Calculations on a Ru-for-Zn substitution (RuZn) in wurtzite ZnO (P6$_{3}$mc, #186) (optimal growth conditions for doping, Ru at 0 eV and Zn at -1.49 eV on a chemical-potential scale where the pure elements are 0) with r²SCAN with HSE06 band edges (remark: the defect may not keep this charge in a larger cell; not checked against measurements) yield a formation energy at the VBM for charge state -1 of 6.30 eV.